r²SCAN ΔSCF on r²SCAN+rVV10 geometries gives a C atom (bonded to 3 H and C; one of 2 alike) of intact adsorbed iPrOH on clean NiSi(010) surface (indexed in Pnma with b as the shortest axis) (θ = 0.89 nm⁻²) (remark: its lab check passed, but had no case like this; the thin slab distorts; the surface is metastable, as it has a lower form; the hole is probably overscreened in this small cell) a core-level C 1s binding energy (from the Fermi level, calibrated to one measured line) of 285.51 eV.
HSE06 ΔSCF on r²SCAN+rVV10 geometries predicts that a C atom (bonded to H and 2 C; one of 5 alike) of intact adsorbed aniline on bare monoclinic-phase HfO$_{2}$ (-111) substrate (θ = 0.76 nm⁻²) (remark: its lab check passed, but had no case like this) has a core-level C 1s binding energy (from the vacuum level of the adsorbate-free surface, calibrated to one measured line) of 290.06 eV.
RPBE ΔSCF on r²SCAN+rVV10 geometries gives a C atom (bonded to H and 2 C, and to 3 Rh of the surface) of intact adsorbed MgCp2 on bare Rh(111) (coverage 1.01 per nm²) (remark: its lab check passed, but had no case like this; partly dissociated, with a bond stretched by over 18%; at best metastable, as a reacted form is lower) a core-level C 1s binding energy (from the Fermi level, calibrated to one measured line) of 284.47 eV.
PBEsol ΔSCF on r²SCAN+rVV10 geometries gives a C atom (bonded to H, 2 C and Zr; one of 5 alike) of intact adsorbed ZrCp(NMe2)3 on a-InGaZnO$_{4}$ (6.9 OH/nm²) (θ = 0.86 nm⁻²) (remark: its lab check passed, but had no case like this; one small patch, and a learned potential made the glass; the surface is metastable, as it has a lower form; at best metastable, as a reacted form is lower) a core-level C 1s binding energy (from the vacuum level of the adsorbate-free surface, calibrated to one measured line) of 290.02 eV.
HSE06 ΔSCF on r²SCAN+rVV10 geometries predicts that a C atom (bonded to 3 H and N; one of 2 alike) of intact adsorbed 1,3-dimethylimidazol-2-ylidene on H-terminated Si$_{0.5}$Ge$_{0.5}$(100)-(2×1) (one H per dimer atom) (θ = 0.82 nm⁻²) (remark: one random arrangement of the alloy; at best metastable, as a reacted form is lower; a bond of the surface opens) has a core-level C 1s binding energy (from the vacuum level of the adsorbate-free surface, calibrated to one measured line) of 291.70 eV.
RPBE ΔSCF on r²SCAN+rVV10 geometries predicts that a C atom (in C6H13S; bonded to 2 H and 2 C; C-C 1.52 to 1.53 Å) of reacted HexSH (split into C6H13S (on Mo) and H (on Mo)) on Mo(110), with half a layer of O in threefold hollows (2×1) (coverage 0.89 per nm²) (remark: its lab check passed, but had no case like this; other products may be lower) has a core-level C 1s binding energy (from the Fermi level, calibrated to one measured line) of 285.02 eV.
HSE06 ΔSCF on r²SCAN+rVV10 geometries gives a C atom (in C12H30HfN3; bonded to 3 H and C; one of 6 alike) of the adsorbed product of the step Si-H* + Hf(NEt2)4 → Si-Hf(NEt2)3* + HNEt2 on Si(100)-(2×1) with two H atoms per dimer, one at each end (θ = 0.85 nm⁻²) (remark: its lab check passed, but had no case like this; the product may have lower forms) a core-level C 1s binding energy (from the vacuum level of the adsorbate-free surface, calibrated to one measured line) of 289.87 eV.
RPBE ΔSCF on r²SCAN+rVV10 geometries gives a C atom (in C12H13Ru; bonded to 2 H and 2 C; one of 2 alike) of reacted (benzene)(1,3-cyclohexadiene)ruthenium (split into C12H13Ru (on Ru) and H (on Ru)) on Ru(0001) (clean surface) (θ = 0.99 nm⁻²) (remark: its lab check passed, but had no case like this; other products may be lower; the hole is probably overscreened in this small cell; a charge-transfer final state, so the main line may lie higher) a core-level C 1s binding energy (from the Fermi level, calibrated to one measured line) of 285.04 eV.
r²SCAN ΔSCF on r²SCAN+rVV10 geometries gives a C atom (in C5H14AlO; bonded to H, O and 2 C) of reacted AlMe2(OiPr) (turned into C5H14AlO (with H from the slab, on O)) on (111) face of TiN with a full O adlayer, one-third H-capped, occupying the positions of the missing next N layer (θ = 1.08 nm⁻²) (remark: its lab check passed, but had no case like this; an idealized termination; other products may be lower; the hole is probably overscreened in this small cell) a core-level C 1s binding energy (from the Fermi level, calibrated to one measured line) of 288.00 eV.
PBEsol ΔSCF on r²SCAN+rVV10 geometries predicts that a C atom (bonded to 2 H, C and Ru; one of 2 alike) of gaseous (2,4-dimethylpentadienyl)(ethylcyclopentadienyl)ruthenium (Ru(EtCp)(dmpd)) (isolated molecule) (remark: its lab check passed, but lacked some of these elements) has a core-level C 1s binding energy (from the vacuum level, calibrated to one measured line) of 289.18 eV and a core-level C 1s binding-energy shift (relative to C bonded to 4 H in gaseous CH4) of -1.66 eV.
PBEsol ΔSCF on r²SCAN+rVV10 geometries gives a C atom (in a molecule with no bond to the surface; bonded to 3 H and O; one of 3 alike) of intact adsorbed Si(nPr)(OMe)3 on amorphous SiO$_{2}$ surface with Si-CH$_{3}$ species at an areal density of 4.1 nm⁻² (θ = 0.69 nm⁻²) (remark: its lab check passed, but had no case like this; one small patch, and a learned potential made the glass) a core-level C 1s binding energy (from the vacuum level of the adsorbate-free surface, calibrated to one measured line) of 291.32 eV.
PBEsol ΔSCF on r²SCAN+rVV10 geometries predicts that a C atom (bonded to 3 F and C; 2.9 Å above the adsorbate-free surface's top heavy atom) of intact adsorbed hexafluoroacetylacetone (enol) on adsorbate-free CoSi$_{2}$(111) cut to expose an intact Si-Co-Si sandwich layer (θ = 0.91 nm⁻²) (remark: its lab check passed, but had no case like this) has a core-level C 1s binding energy (from the Fermi level, calibrated to one measured line) of 291.08 eV.
PBEsol ΔSCF on r²SCAN+rVV10 geometries predicts that a C atom (in C6H5S; bonded to 2 C and S, and to W of the surface) of reacted PhSH (split into C6H5S (on W) and H (on W)) on W(110) (clean surface) (θ = 0.88 nm⁻²) (remark: its lab check passed, but had no case like this; other products may be lower) has a core-level C 1s binding energy (from the Fermi level, calibrated to one measured line) of 284.53 eV.
r²SCAN ΔSCF on r²SCAN+rVV10 geometries predicts that a C atom (in C2H5S, which has no bond to the surface; bonded to 3 H and C) of the adsorbed product of the step OH* + EtSH → SEt* + H2O on hydroxylated MgO(111), with 13.1 bridging OH per nm² (coverage 1.09 per nm²) (remark: its lab check passed, but had no case like this; the product may have lower forms) has a core-level C 1s binding energy (from the vacuum level of the adsorbate-free surface, calibrated to one measured line) of 288.22 eV.
PBEsol ΔSCF on r²SCAN+rVV10 geometries predicts that a C atom (bonded to H and 2 C, and to Ir of the surface; C-C 1.49 to 1.52 Å, C-surface Ir 2.19 Å) of intact adsorbed RuCp2 on bare Ir(111) (coverage 0.98 per nm²) (remark: its lab check passed, but had no case like this; partly dissociated, with a bond stretched by over 18%; at best metastable, as a reacted form is lower) has a core-level C 1s binding energy (from the Fermi level, calibrated to one measured line) of 284.20 eV.
PBEsol ΔSCF on r²SCAN+rVV10 geometries predicts that a C atom (in C5H7O2; bonded to O and 2 C; one of 2 alike) of reacted acetylacetone (enol) (split into C5H7O2 (on Al) and H (on O)) on bare α-Al2O3(0001) (coverage 0.73 per nm²) (remark: other products may be lower; less sure, as electrons probably drifted into a level that the hole pulls down) has a core-level C 1s binding energy (from the vacuum level of the adsorbate-free surface, calibrated to one measured line) of 292.42 eV.
r²SCAN ΔSCF on r²SCAN+rVV10 geometries predicts that a C atom (in C5HF6O2, which has no bond to the surface; bonded to 3 F and C; one of 2 alike) of reacted hexafluoroacetylacetone (enol) (split into C5HF6O2 (with no bond to the surface) and H (on N)) on AlN(0001) with NH$_{3}$ adsorbed on a quarter of the first-layer Al atoms and NH$_{2}$ on all the others (θ = 1.00 nm⁻²) (remark: its lab check passed, but had no case like this; the slab has an unscreened polarization field; the slab's own field lowers the top's lines by roughly 0.55 eV against the substrate's; other products may be lower) has a core-level C 1s binding energy (from the vacuum level of the adsorbate-free surface, calibrated to one measured line) of 295.86 eV.
r²SCAN ΔSCF on r²SCAN+rVV10 geometries predicts that a C atom (in CH3In; bonded to 3 H and In) of reacted InMe3 (split into CH3In (on Al and Ru) and 2 × CH3 (on Al and Ru)) on clean (110)-oriented RuAl surface (θ = 1.00 nm⁻²) (remark: its lab check passed, but had no case like this; other products may be lower; a charge-transfer final state, so the main line may lie higher) has a core-level C 1s binding energy (from the Fermi level, calibrated to one measured line) of 283.75 eV.
r²SCAN ΔSCF on r²SCAN+rVV10 geometries gives a C atom (bonded to O, and to 2 Si and Ti of the surface) of intact adsorbed CO on bare (001) surface of C54-TiSi$_{2}$ (θ = 0.64 nm⁻²) (remark: its lab check passed, but had no case like this; the thin slab distorts; the surface is metastable, as it has a lower form) a core-level C 1s binding energy (from the Fermi level, calibrated to one measured line) of 283.98 eV.
HSE06 ΔSCF on r²SCAN+rVV10 geometries predicts that a C atom (in C4H12NSi; bonded to 3 H and N; one of 2 alike) of reacted SiMe3(NMe2) (split into C4H12NSi (on Ga and N) and CH3 (on Ga)) on clean (10-10)-oriented GaN surface (θ = 1.01 nm⁻²) (remark: its lab check passed, but had no case like this; other products may be lower) has a core-level C 1s binding energy (from the vacuum level of the adsorbate-free surface, calibrated to one measured line) of 291.27 eV.
r²SCAN ΔSCF on r²SCAN+rVV10 geometries predicts that a C atom (bonded to N and 3 C; one of 2 alike) of gaseous bis(tert-butylamino)silane (SiH2(NHtBu)2) (free molecule) has a core-level C 1s binding energy (from the vacuum level, calibrated to one measured line) of 291.38 eV, a core-level C 1s binding-energy shift (relative to C bonded to 4 H in gaseous CH4) of 0.54 eV, an initial-state part of the C 1s shift (relative to C bonded to 4 H in gaseous CH4) of 1.74 eV and a final-state (screening) part of the C 1s shift (relative to C bonded to 4 H in gaseous CH4) of -1.20 eV.
r²SCAN ΔSCF on r²SCAN+rVV10 geometries predicts that a C atom (in CHO2; bonded to H and 2 O) of reacted HCOOH (split into CHO2 (on Zr) and H (on O)) on hydroxylated monoclinic ZrO$_{2}$ (-111) facet with 4.5 μ-OH groups per nm² (θ = 0.75 nm⁻²) (remark: its lab check passed, but had no case like this; other products may be lower; less sure, as electrons probably drifted into a level that the hole pulls down) has a core-level C 1s binding energy (from the vacuum level of the adsorbate-free surface, calibrated to one measured line) of 293.58 eV.
PBEsol ΔSCF on r²SCAN+rVV10 geometries predicts that a C atom (bonded to 3 H and Al; one of 2 alike) of intact adsorbed AlHMe2 on (0001) face of beta-Si$_{3}$N$_{4}$ bearing 6.0 NH$_{2}$ and 6.0 NH species per square nanometre (θ = 0.67 nm⁻²) (remark: its lab check passed, but had no case like this) has a core-level C 1s binding energy (from the vacuum level of the adsorbate-free surface, calibrated to one measured line) of 287.22 eV.
RPBE ΔSCF on r²SCAN+rVV10 geometries predicts that a C atom (bonded to H and 2 N; C-N 1.32 to 1.36 Å) of gaseous 1,2,4-triazole (isolated molecule) has a core-level C 1s binding energy (from the vacuum level, calibrated to one measured line) of 291.97 eV and a core-level C 1s binding-energy shift (relative to C bonded to 4 H in gaseous CH4) of 1.13 eV.
PBEsol ΔSCF on r²SCAN+rVV10 geometries predicts that a C atom (bonded to 2 H and 2 C; one of 2 alike) of gaseous (1,3-cyclohexadiene)(methylcyclopentadienyl)iridium (Ir(MeCp)(chd)) (free molecule) (remark: its lab check passed, but lacked some of these elements) has a core-level C 1s binding energy (from the vacuum level, calibrated to one measured line) of 289.92 eV and a core-level C 1s binding-energy shift (relative to C bonded to 4 H in gaseous CH4) of -0.92 eV.
LAK ΔSCF on r²SCAN geometries gives an added C atom (bonded to 1 Ti at 1.87 Å and 2 Hf at 2.00 to 2.08 Å; 2.1 Å into the amorphous HfO2 from the electrode's outer plane) at C on O's site (2.1 Å into the amorphous HfO2 from the electrode's outer plane) in a stack of amorphous HfO2 and amorphous SiO2 between TiN(001) electrodes with 1.7 more O per nm² (remark: atoms' shifts narrowly missed their lab check; one small model of the interface; includes a wider rearrangement of the stack; the oxide's binding energies are probably too high) a core-level C 1s binding energy (from the Fermi level, calibrated to one measured line) of 280.52 eV.